[r2SCAN molecular dynamics] Si(111), with one H on each top Si atom, after 7.8 exchanges per nm² of H for F, one impact of a neutral 25 eV Ar atom, incident along the normal, aimed at a point 0.1 Å from the highest Si atom, on a line that passes 0.10 Å from F 1.6 Å above the top and 0.10 Å from Si at the top, slab at 0 K (remark: one trajectory, not a mean): final KE of the retained atoms (t = 535 fs) = 2.06 eV, ΔE_pot at end of run (535 fs) = 9.71 eV, energy dissipated by the damping representing the surrounding solid by the end of the 535 fs run = 12.66 eV